Calculated properties

Q: What does r2SCAN+rVV10 give for the reaction W-O + NH3 → W-NH2 + H-O of one molecule with one W-O bond in amorphous WO3 (at one 1.69 Å bond picked as typical, with the attacked W bonded to 6 O, and the leaving O to 1 W, in the product) (remark: a learned potential made the glass; its cells are open ones, with large voids; the attacked bond doesn't fully break)?
A: The distance from the attacked W to the leaving O is 1.87 Å, the distance from the attacked W to the molecule's N is 1.94 Å, the distance from the molecule's N to the transferred H is 2.36 Å and the distance from the leaving O to the transferred H is 0.98 Å.